| Formula | Space group | System | Method | Remark | Lowest plasmon energy ħω_p (highest-conductivity or averaged polarization) [eV] |
|---|---|---|---|---|---|
| tetragonal Ni₂YGe₂ | I4/mmm | wavelength: 633, thickness: 10 | r²SCAN, for the best-conducting or the mean polarisation | - | 17.04 |
| orthorhombic Al₂Ni₂Er₃Si₂ | Amm2 | wavelength: 633, thickness: 10 | PBEsol, for the best-conducting or the mean polarisation | above a zero of ε1 at 0.49 eV that is too damped to count | 15.50 |